Calculated properties

amorphous Ga-Zn mixed oxide with a molar Ga-to-Zn ratio of 1:1, O atom (neighbours Ga at 1.86 Å (which has 4 O), Ga at 1.86 Å (3 O), Zn at 2.00 Å (4 O); 2.9 Å from the defect) at an O vacancy (charge +1; the missing O was bonded to 2 Ga and 1 Zn; nearest metals Ga at 1.7 Å, Ga at 1.9 Å, Zn at 2.6 Å, Zn at 2.8 Å and Ga at 3.3 Å); HSE06 on r2SCAN geometries (remark: a learned potential made the glass; it may ionize in a larger cell; this form is never the stable one in HSE06); local s spin magnetization inside the PAW sphere: 0.009 electrons; spin-up minus spin-down p occupancy of the atom's PAW sphere: 0.071 electrons
low-density amorphous structure of InGaZnO$_{4}$ at 5.24 grams per cubic centimetre, O atom (neighbours Zn at 1.93 Å (which has 4 O), Zn at 2.09 Å (4 O), In at 2.14 Å (5 O), In at 2.17 Å (5 O); 2.39 Å from the defect) at interstitial H (charge 0; as H on metal; nearest metals Zn at 1.7 Å, Zn at 2.3 Å, Zn at 2.9 Å, Ga at 3.1 Å and In at 3.4 Å); HSE06 on r2SCAN geometries (remark: a learned potential made the glass; this form is never the stable one in HSE06); local s spin magnetization inside the PAW sphere: 0.005 electrons; spin-up minus spin-down p occupancy of the atom's PAW sphere: 0.084 electrons
amorphous Ga-Zn mixed oxide with a molar Ga-to-Zn ratio of 1:2, O atom (neighbours Zn at 1.89 Å (which has 4 O), Zn at 1.92 Å (4 O), Zn at 1.95 Å (4 O); 2.45 Å from the defect) at an O vacancy (charge +1; the missing O was bonded to 2 Ga and 2 Zn; nearest metals Ga at 1.7 Å, Zn at 2.4 Å, Zn at 2.7 Å, Ga at 2.9 Å and Zn at 3.3 Å); r2SCAN meta-GGA (remark: a learned potential made the glass; it may ionize in a larger cell; this form is never the stable one in HSE06); local s spin magnetization inside the PAW sphere: 0.005 electrons; spin-up minus spin-down p occupancy of the atom's PAW sphere: 0.051 electrons
amorphous indium gallium zinc oxide with an atomic ratio of In:Ga:Zn = 5:1:3, O atom (neighbours Ga at 1.86 Å (which has 4 O), In at 2.09 Å (4 O), In at 2.37 Å (6 O), In at 2.43 Å (6 O); 3.34 Å from the defect) at an O vacancy (charge +1; the missing O was bonded to 4 In; nearest metals In at 2.0 Å, In at 2.4 Å, In at 2.6 Å, In at 2.6 Å and Zn at 3.3 Å); HSE06 on r2SCAN geometries (remark: a learned potential made the glass; it may ionize in a larger cell); local s spin magnetization inside the PAW sphere: 0.007 electrons; spin-up minus spin-down p occupancy of the atom's PAW sphere: 0.059 electrons
amorphous In-Zn mixed oxide with a molar In-to-Zn ratio of 2:1, H atom (neighbours Zn at 1.85 Å (which has 4 O), Zn at 1.89 Å (5 O); nearest O at 2.27 and 2.36 Å) with the most spin in its sphere at interstitial H (charge 0; as H on metal; nearest metals Zn at 1.8 Å, Zn at 1.9 Å, Zn at 2.4 Å, In at 2.6 Å and In at 2.9 Å); LAK on r2SCAN geometries (remark: a learned potential made the glass; the structure isn't a minimum in HSE06; this form is never the stable one in HSE06); local s spin magnetization inside the PAW sphere: 0.211 electrons
amorphous In-Ga mixed oxide with a molar In-to-Ga ratio of 1:1, In atom (neighbours O at 2.11, 2.12, 2.14, 2.15 and 2.28 Å; nearest metal Ga at 3.15 Å; 4.41 Å from the defect) at an O vacancy (charge +1; the missing O was bonded to 1 In and 2 Ga; nearest metals Ga at 1.9 Å, Ga at 2.0 Å, In at 2.5 Å, In at 2.9 Å and Ga at 3.2 Å); HSE06 on r2SCAN geometries (remark: a learned potential made the glass; it may ionize in a larger cell; this form is never the stable one in HSE06); local s spin magnetization inside the PAW sphere: 0.005 electrons; spin-up minus spin-down p occupancy of the atom's PAW sphere: 0.002 electrons; spin-up minus spin-down d occupation in the atom's PAW sphere: 0.001 electrons
amorphous In-Zn mixed oxide with a molar In-to-Zn ratio of 1:5, O atom (neighbours Zn at 1.99 Å (which has 3 O), Zn at 2.12 Å (5 O), Zn at 2.15 Å (4 O), Zn at 2.21 Å (4 O), In at 2.25 Å (6 O); 2.54 Å from the defect) at an O vacancy (charge +1; the missing O was bonded to 4 Zn; nearest metals Zn at 1.8 Å, Zn at 1.9 Å, Zn at 2.0 Å, Zn at 2.5 Å and Zn at 3.2 Å); HSE06 on r2SCAN geometries (remark: a learned potential made the glass; this form is never the stable one in HSE06); local s spin magnetization inside the PAW sphere: 0.003 electrons; spin-up minus spin-down p occupancy of the atom's PAW sphere: 0.034 electrons
amorphous indium gallium zinc oxide with an atomic ratio of In:Ga:Zn = 2:1:2, In atom (neighbours O at 2.08, 2.09, 2.12, 2.24 and 2.29 Å; nearest metal Zn at 3.15 Å; 4.44 Å from the defect) at an O vacancy (charge +1; the missing O was bonded to 3 In and 1 Ga; nearest metals Ga at 1.8 Å, In at 2.4 Å, In at 2.4 Å, In at 2.5 Å and Ga at 3.6 Å); LAK on r2SCAN geometries (remark: a learned potential made the glass; this form is never the stable one in HSE06); local s spin magnetization inside the PAW sphere: 0.002 electrons; spin-up minus spin-down p occupancy of the atom's PAW sphere: 0.000 electrons; spin-up minus spin-down d occupation in the atom's PAW sphere: 0.000 electrons
non-crystalline Ga$_{2}$O$_{3}$, Ga atom (neighbours O at 1.81, 1.85, 1.89 and 1.90 Å; nearest metal Ga at 2.91 Å; 4.27 Å from the defect) at an O vacancy (charge +1; the missing O was bonded to 3 Ga; nearest metals Ga at 1.8 Å, Ga at 1.9 Å, Ga at 2.6 Å, Ga at 3.1 Å and Ga at 3.5 Å); HSE06 on r2SCAN geometries (remark: a learned potential made the glass; this form is never the stable one in HSE06); local s spin magnetization inside the PAW sphere: 0.006 electrons; spin-up minus spin-down p occupancy of the atom's PAW sphere: 0.006 electrons; spin-up minus spin-down d occupation in the atom's PAW sphere: 0.001 electrons
amorphous indium gallium zinc oxide with an atomic ratio of In:Ga:Zn = 2:3:1, Zn atom (neighbours O at 1.90, 1.99, 2.00 and 2.11 Å; nearest metal Ga at 2.82 Å; 5.11 Å from the defect) at an O vacancy (charge +1; the missing O was bonded to 1 In, 1 Ga and 1 Zn; nearest metals In at 1.9 Å, Zn at 2.3 Å, Ga at 2.6 Å, In at 3.0 Å and In at 3.2 Å); HSE06 on r2SCAN geometries (remark: a learned potential made the glass; this form is never the stable one in HSE06); local s spin magnetization inside the PAW sphere: 0.002 electrons; spin-up minus spin-down p occupancy of the atom's PAW sphere: 0.001 electrons; spin-up minus spin-down d occupation in the atom's PAW sphere: 0.001 electrons
amorphous indium gallium zinc oxide with an atomic ratio of In:Ga:Zn = 1:3:2, Ga atom (neighbours O at 1.80, 1.84 and 1.84 Å; nearest metal Ga at 3.01 Å; 1.86 Å from the defect) with the most spin in its sphere at an O vacancy (charge +1; the missing O was bonded to 1 In and 2 Ga; nearest metals Ga at 1.8 Å, Ga at 1.9 Å, In at 2.7 Å, Zn at 3.4 Å and In at 3.5 Å); LAK on r2SCAN geometries (remark: a learned potential made the glass; this form is never the stable one in HSE06); local s spin magnetization inside the PAW sphere: 0.043 electrons; spin-up minus spin-down p occupancy of the atom's PAW sphere: 0.070 electrons; spin-up minus spin-down d occupation in the atom's PAW sphere: 0.012 electrons
amorphous indium gallium zinc oxide with an atomic ratio of In:Ga:Zn = 10:1:1, O atom (neighbours Ga at 1.85 Å (which has 4 O), Zn at 2.17 Å (5 O), In at 2.18 Å (5 O); H at 2.24 Å; 2.24 Å from the defect) at interstitial H (charge 0; as H on metal; nearest metals Zn at 1.8 Å, In at 2.4 Å, Ga at 2.7 Å, In at 3.0 Å and Ga at 3.1 Å); r2SCAN meta-GGA (remark: a learned potential made the glass; this form is never the stable one in HSE06); local s spin magnetization inside the PAW sphere: 0.006 electrons; spin-up minus spin-down p occupancy of the atom's PAW sphere: 0.152 electrons
amorphous In-Ga-Zn oxide (In:Ga:Zn = 1:1:4), O atom (neighbours Ga at 1.82 Å (which has 3 O), In at 2.07 Å (5 O), Zn at 2.11 Å (4 O); 4.0 Å from the defect) at an O vacancy holding one H (charge 0; as H on metal; the missing O was bonded to 2 Ga and 2 Zn; nearest metals Zn at 1.4 Å, Ga at 1.9 Å, Ga at 2.3 Å, Zn at 2.6 Å and Zn at 3.0 Å); r2SCAN meta-GGA (remark: a learned potential made the glass; this form is never the stable one in HSE06); local s spin magnetization inside the PAW sphere: 0.005 electrons; spin-up minus spin-down p occupancy of the atom's PAW sphere: 0.117 electrons
amorphous indium gallium zinc oxide with an atomic ratio of In:Ga:Zn = 5:1:6, H atom (neighbours Zn at 1.74 Å (which has 4 O); nearest O at 2.26 and 2.46 Å) at interstitial H (charge 0; as H on metal; nearest metals Zn at 1.7 Å, In at 2.5 Å, Zn at 3.1 Å, In at 3.1 Å and In at 3.3 Å); r2SCAN meta-GGA (remark: a learned potential made the glass; the structure isn't a minimum in HSE06; this form is never the stable one in HSE06); local s spin magnetization inside the PAW sphere: 0.210 electrons
amorphous In-Ga-Zn oxide (In:Ga:Zn = 1:3:6), Zn atom (neighbours O at 1.95, 1.96, 2.14 and 2.18 Å; nearest metal Zn at 2.91 Å; 1.96 Å from the defect) at an O vacancy (charge +1; the missing O was bonded to 4 Zn; nearest metals Zn at 1.9 Å, Zn at 2.0 Å, Zn at 2.3 Å, Zn at 2.5 Å and Zn at 2.6 Å); LAK on r2SCAN geometries (remark: a learned potential made the glass; it may ionize in a larger cell; this form is never the stable one in HSE06); local s spin magnetization inside the PAW sphere: 0.027 electrons; spin-up minus spin-down p occupancy of the atom's PAW sphere: 0.025 electrons; spin-up minus spin-down d occupation in the atom's PAW sphere: 0.007 electrons
amorphous indium gallium zinc oxide with an atomic ratio of In:Ga:Zn = 1:4:1, In atom (neighbours O at 2.13, 2.29, 2.31 and 2.32 Å; nearest metal Ga at 3.14 Å; 1.23 Å from the defect) with the most spin in its sphere at an O vacancy (charge +1; the missing O was bonded to 1 In and 2 Ga; nearest metals In at 1.2 Å, Ga at 2.6 Å, Ga at 3.1 Å, Ga at 3.3 Å and Zn at 3.4 Å); r2SCAN meta-GGA (remark: a learned potential made the glass; this form is never the stable one in HSE06); local s spin magnetization inside the PAW sphere: 0.260 electrons; spin-up minus spin-down p occupancy of the atom's PAW sphere: 0.084 electrons; spin-up minus spin-down d occupation in the atom's PAW sphere: -0.005 electrons
amorphous Ga-Zn mixed oxide with a molar Ga-to-Zn ratio of 2:1, O atom (neighbours Ga at 1.96 Å (which has 4 O), Ga at 2.00 Å (3 O), Ga at 2.11 Å (4 O), Ga at 2.14 Å (5 O); 3.16 Å from the defect) at an O vacancy holding one H (charge 0; as H on metal; the missing O was bonded to 2 Ga and 2 Zn; nearest metals Zn at 1.7 Å, Ga at 2.1 Å, Zn at 2.4 Å, Ga at 2.5 Å and Ga at 3.5 Å); LAK on r2SCAN geometries (remark: a learned potential made the glass; this form is never the stable one in HSE06); local s spin magnetization inside the PAW sphere: 0.016 electrons; spin-up minus spin-down p occupancy of the atom's PAW sphere: 0.084 electrons
amorphous indium gallium zinc oxide with an atomic ratio of In:Ga:Zn = 1:2:1, In atom (neighbours O at 2.03, 2.10, 2.13, 2.23 and 2.31 Å; nearest metal Ga at 2.86 Å; 4.9 Å from the defect) at an O vacancy holding one H (charge 0; as H on metal; the missing O was bonded to 1 In and 2 Ga; nearest metals Ga at 1.9 Å, In at 2.1 Å, Ga at 2.6 Å, Zn at 2.7 Å and In at 3.3 Å); HSE06 on r2SCAN geometries (remark: a learned potential made the glass; this form is never the stable one in HSE06); local s spin magnetization inside the PAW sphere: 0.003 electrons; spin-up minus spin-down p occupancy of the atom's PAW sphere: 0.003 electrons; spin-up minus spin-down d occupation in the atom's PAW sphere: 0.001 electrons
amorphous indium gallium zinc oxide with an atomic ratio of In:Ga:Zn = 3:1:1, O atom (neighbours In at 2.10 Å (which has 4 O), In at 2.24 Å (6 O), In at 2.44 Å (6 O), In at 2.46 Å (6 O); 3.37 Å from the defect) at an O vacancy (charge +1; the missing O was bonded to 4 In; nearest metals In at 2.1 Å, In at 2.2 Å, In at 2.6 Å, In at 2.6 Å and In at 3.7 Å); r2SCAN meta-GGA (remark: a learned potential made the glass; the structure isn't a minimum in HSE06; it may ionize in a larger cell; this form is never the stable one in HSE06); local s spin magnetization inside the PAW sphere: 0.004 electrons; spin-up minus spin-down p occupancy of the atom's PAW sphere: 0.049 electrons
amorphous Ga-Zn mixed oxide with a molar Ga-to-Zn ratio of 1:5, Zn atom (neighbours O at 1.94, 1.94 and 1.96 Å; nearest metal Zn at 2.94 Å; 2.03 Å from the defect) at an O vacancy (charge +1; the missing O was bonded to 4 Zn; nearest metals Zn at 1.5 Å, Zn at 2.0 Å, Zn at 2.0 Å, Zn at 2.9 Å and Zn at 3.5 Å); HSE06 on r2SCAN geometries (remark: a learned potential made the glass; this form is never the stable one in HSE06); local s spin magnetization inside the PAW sphere: 0.023 electrons; spin-up minus spin-down p occupancy of the atom's PAW sphere: 0.030 electrons; spin-up minus spin-down d occupation in the atom's PAW sphere: 0.007 electrons
amorphous In-Ga oxide (In:Ga = 1:2), In atom (neighbours O at 2.13, 2.18, 2.22, 2.25 and 2.26 Å; H at 2.06 Å; nearest metal Ga at 3.08 Å; 2.06 Å from the defect) at an O vacancy holding one H (charge 0; as H on metal; the missing O was bonded to 2 In and 1 Ga; nearest metals Ga at 1.8 Å, In at 2.2 Å, In at 2.3 Å, Ga at 3.0 Å and Ga at 3.4 Å); LAK on r2SCAN geometries (remark: a learned potential made the glass; this form is never the stable one in HSE06); local s spin magnetization inside the PAW sphere: 0.002 electrons; spin-up minus spin-down p occupancy of the atom's PAW sphere: 0.005 electrons; spin-up minus spin-down d occupation in the atom's PAW sphere: 0.002 electrons
amorphous indium gallium zinc oxide with an atomic ratio of In:Ga:Zn = 1:1:2, Ga atom (neighbours O at 1.81, 1.82 and 1.85 Å; nearest metal Zn at 3.08 Å; 2.2 Å from the defect) at an O vacancy (charge +1; the missing O was bonded to 2 Ga and 1 Zn; nearest metals Ga at 1.7 Å, Ga at 2.2 Å, Ga at 3.1 Å, Zn at 3.3 Å and Zn at 3.4 Å); r2SCAN meta-GGA (remark: a learned potential made the glass; this form is never the stable one in HSE06); local s spin magnetization inside the PAW sphere: 0.033 electrons; spin-up minus spin-down p occupancy of the atom's PAW sphere: 0.052 electrons; spin-up minus spin-down d occupation in the atom's PAW sphere: 0.010 electrons
amorphous In-Zn mixed oxide with a molar In-to-Zn ratio of 1:3, H atom (neighbours Zn at 1.73 Å (which has 4 O), Zn at 2.13 Å (5 O); nearest O at 2.12 and 2.66 Å) with the most spin in its sphere at interstitial H (charge 0; as H on metal; nearest metals Zn at 1.7 Å, Zn at 2.1 Å, Zn at 2.8 Å, Zn at 3.0 Å and Zn at 3.1 Å); LAK on r2SCAN geometries (remark: a learned potential made the glass; the structure isn't a minimum in HSE06; this form is never the stable one in HSE06); local s spin magnetization inside the PAW sphere: 0.228 electrons
amorphous In-Ga oxide (In:Ga = 1:5), Ga atom (neighbours O at 1.81, 1.85, 1.87 and 1.89 Å; nearest metal Ga at 3.10 Å; 4.29 Å from the defect) at an O vacancy (charge +1; the missing O was bonded to 4 Ga; nearest metals Ga at 1.9 Å, Ga at 2.1 Å, Ga at 2.4 Å, Ga at 2.4 Å and Ga at 3.2 Å); r2SCAN meta-GGA (remark: a learned potential made the glass; this form is never the stable one in HSE06); local s spin magnetization inside the PAW sphere: 0.005 electrons; spin-up minus spin-down p occupancy of the atom's PAW sphere: 0.004 electrons; spin-up minus spin-down d occupation in the atom's PAW sphere: 0.001 electrons
amorphous Ga-Zn mixed oxide with a molar Ga-to-Zn ratio of 5:1, H atom (neighbours Zn at 1.83 Å (which has 4 O); nearest O at 2.27 and 2.40 Å) with the most spin in its sphere at interstitial H (charge 0; as H on metal; nearest metals Zn at 1.8 Å, Zn at 2.3 Å, Ga at 2.5 Å, Ga at 2.9 Å and Ga at 3.1 Å); LAK on r2SCAN geometries (remark: a learned potential made the glass; this form is never the stable one in HSE06); local s spin magnetization inside the PAW sphere: 0.307 electrons
amorphous indium gallium zinc oxide with an atomic ratio of In:Ga:Zn = 2:1:3, In atom (neighbours O at 2.08, 2.09, 2.13, 2.14, 2.33 and 2.64 Å; nearest metal Ga at 3.02 Å; 4.97 Å from the defect) at an O vacancy (charge +1; the missing O was bonded to 1 In and 2 Zn; nearest metals Zn at 1.6 Å, In at 2.0 Å, Zn at 2.5 Å, Zn at 3.3 Å and Zn at 3.4 Å); HSE06 on r2SCAN geometries (remark: a learned potential made the glass; the structure isn't a minimum in HSE06; it may ionize in a larger cell; this form is never the stable one in HSE06); local s spin magnetization inside the PAW sphere: 0.003 electrons; spin-up minus spin-down p occupancy of the atom's PAW sphere: 0.001 electrons; spin-up minus spin-down d occupation in the atom's PAW sphere: 0.001 electrons
amorphous In-Ga-Zn oxide (In:Ga:Zn = 3:2:1), Ga atom (neighbours O at 1.85, 1.86 and 1.90 Å; nearest metal Ga at 3.03 Å; 2.02 Å from the defect) with the most spin in its sphere at an O vacancy holding two H (charge +1; as H2; the missing O was bonded to 2 In, 1 Ga and 1 Zn; nearest metals Ga at 2.0 Å, Zn at 2.6 Å, In at 2.8 Å, In at 3.1 Å and In at 3.6 Å); LAK on r2SCAN geometries (remark: a learned potential made the glass; it may ionize in a larger cell; this form is never the stable one in HSE06); local s spin magnetization inside the PAW sphere: 0.142 electrons; spin-up minus spin-down p occupancy of the atom's PAW sphere: 0.116 electrons; spin-up minus spin-down d occupation in the atom's PAW sphere: 0.005 electrons